Crystal  Case  Theory  Si-Sb Wiberg bond order (bond to the leaving group)  Intrinsic atomic orbital charge on the central Si [e]  Intrinsic atomic orbital charge on the leaving Sb [e]
the first intermediate in the aqueous cleavage of the Si-Sb bond of SiF3-SbH2 (a cluster model of antimony-doped silicon) by HF  3 further explicit waters, etchant at 1 mol/L, associative path; at this point: adduct  ωB97M-V/SMD//B3LYP-D4  0.91  1.67  0.10